DFT results

| Formula | Case | Method | Remark | ¹⁷O quadrupolar coupling constant C_Q [MHz] |
|---|---|---|---|---|
| InGaZnO4 (amorphous, quench rate = 270 K/ps) | O atom (bonded to 1 In, 1 Ga and 1 Zn; 2.60 Å from the defect) at an O vacancy holding two H (charge 0; as two H on metals; the missing O was bonded to 2 In, 1 Ga and 1 Zn; nearest metals Ga at 1.8 Å, In at 2.2 Å, In at 2.3 Å, Zn at 2.3 Å and In at 3.6 Å) | HSE06 on r2SCAN geometries | such values missed their lab check; a learned potential made the glass | 5.15 |